Calculated properties

formula; symmetry; case; theory; remark; result; experimental value
MgZn4Se5; I-4; -; PBEsol; -; V/N 23.1 Å³ per atom; -
Sc₃ZnGa₃Ge₂; P-62m; -; HSE06; -; near-Fermi-level density of states (DOS, window half-width ≈ 0.2 eV) 0.305 states/eV per atom; -
aluminum antimonate; Cmmm; -; LDA; -; heat of formation -2.43 eV/atom; -
Pd₂PtSn; P4/mmm; -1.5% biaxial strain in the (001) plane; PBEsol+DMFT; -; "maximum long-time d-shell magnetic moment in the paramagnetic phase 0.015 Bohr magnetons; largest instantaneous d-shell magnetic moment 0.700 Bohr magnetons; quasiparticle mass enhancement factor m*/m_b 1.033"; -
V₂FeNi₉; Immm; -; PBEsol; -; net magnetic moment μ 0.30 μB/atom; -
A-type yttrium oxide; P-3m1; +3.6% shear strain between [0001] and [11-20]; PBEsol; -; "min. optical phonon freq. at Γ (imag. as negative) 138.8 1/cm; ε_∞ (isotropic average) 4.503; long-wavelength index of refraction (isotropic average) 2.122"; unstrained Y2O3 (Ia-3): electronic permittivity 3.72 (square of refractive index), refractive index 1.9 (infrared material)
B2 CoGa; Pm-3m; at 6 GPa; SG4; -; "near-Fermi-level density of states (DOS, window half-width ≈ 0.2 eV) 0.672 states/eV per atom; average Fermi velocity 2.717 10⁵ m/s"; -
ZrSn2S4Se2; P3m1; -1.5% uniaxial strain along [11-20]; r2SCAN+D3(BJ); -; avg. transverse strain ε_T 0.356 %; -
Al₄N₃P; P3m1; at 9 GPa; HSE06; -; min. optical phonon freq. at Γ (imag. as negative) 99.84 1/cm; -
CaAgSeCl; R-3m; -; r2SCAN+rVV10; -; hole effective mass m_h* harmonically averaged over directions 0.788 m₀; -
CdV2Te4; C2/m; -; r2SCAN; -; average distance from the Cd site to its 6 nearest neighbors 3.013 Å; -
barium disulfide; I4/mcm; +1% biaxial strain in the (001) plane; PET-OMAD-S (machine-learned potential); -; "strain energy per atom 1.335 meV per atom; average in-plane stress (tensile positive) 0.798 GPa"; -
strontium hexafluorozirconate; Cmme; -; HSE06; -; calculated VBM–CBM gap 8.74 eV; -
CaMgSi₂Ge; Pm; -; r2SCAN; -; "average distance from Si to its 4 nearest neighbors 2.531 Å; average distance from Ge to its 4 nearest neighbors 2.527 Å"; -
CaLa₂Ni₂; P2/m; -; HSEsol; -; calculated VBM–CBM gap 0.00 eV; -
K2CdSiS3Te; Cm; on the lattice of Ag2CdSiS3Te; PBEsol; -; min. optical phonon freq. at Γ (imag. as negative) -38.23 1/cm; -
VWN; Imma; -; PBEsol+DMFT; -; "maximum long-time d-shell magnetic moment in the paramagnetic phase 0.174 Bohr magnetons; largest instantaneous d-shell magnetic moment 1.804 Bohr magnetons; quasiparticle mass enhancement factor m*/m_b 1.222"; -
RbRhS2; P-3m1; -; PET-OMAD-S (machine-learned potential); -; bulk modulus 70 GPa; -
TaMoRhPt; Pmmm; -; PBEsol; -; "polycrystalline transverse sound velocity 3.065 km/s; θ_D from elastic constants 411.6 K"; -
MgRh₂AgB; P4/mmm; -; HSE06; without LO-TO splitting; ω_max(Γ) 580 1/cm; -
In₂AlGaNAs₃; Cm; -; SevenNet-0+D3(BJ) (machine-learned potential); -; heat of formation -0.18 eV/atom; -
Ba₄Zr₃O₁₀; I4/mmm; -; HISS; -; "elastic constant C33 260.0 GPa; elastic constant C44 67.82 GPa; Poisson's ratio (Voigt–Reuss–Hill average) 0.263; longitudinal acoustic velocity (polycrystalline average) 6.453 km/s; polycrystalline transverse sound velocity 3.661 km/s; θ_D from elastic constants 486.4 K"; -
Hf₃SeS₄Te; P1; -; r2SCAN+D3(BJ); -; heat of formation -1.67 eV/atom; -
LiBaSb; P-6m2; -; PBEsol; -; calculated E_g (direct) 0.583 eV; -